First-principles data

Formula  Space group  Functional  Volume per atom [Å³ per atom]
ZrTiGe  No. 139  optB88-vdW  18.2